With WC, we obtain for the (110) Cu surface (Fm-3m) (film thickness 5.0 Å) a density of states within about 0.2 eV of the Fermi energy of 0.352 states/eV per atom.

With rev-vdW-DF2, we obtain for a 2D slab of Sn4SSe2Te (Pm) (2-layer) (remark: doubtful) an ionization potential (IP) of 4.6 eV.